We ran PBEsol on HSE06 geometries on a N-for-O substitution neighboring a S-for-O substitution in O1 Zn1 (charge +2, spin 1/2, about C1 symmetry, nucleus: Zn with 2 O at 1.85 to 1.86 Å, 1 N at 2.07 Å and 1 S at 2.38 Å, 2.07 Å from the atom with the most spin) (remark: the isotropic part lacks core polarization) and found that its isotropic part of the zinc-67 hyperfine coupling is 4.05 MHz and its b(⁶⁷Zn) (hyperfine convention A∥ = a + 2b) is 5.45 MHz.